Simulation summary

We ran r2SCAN+rVV10 on Y8NTe4Se3 (R-3m) and found that its optical reflectivity R at 450 nm is 23 %, its optical reflectivity R at 550 nm is 33 %, its optical reflectivity R at 633 nm is 40 % and its optical reflectivity R at 650 nm is 43 %.

We ran r²SCAN on BaHfOS2 (P4/mmm) and found that its elastic stiffness constant C11 is 186 GPa, its elastic stiffness constant C12 is 35.6 GPa, its elastic stiffness constant C13 is 47.1 GPa, its elastic stiffness constant C33 is 294 GPa, its elastic stiffness constant C44 is 58.8 GPa and its elastic stiffness constant C66 is 40.5 GPa.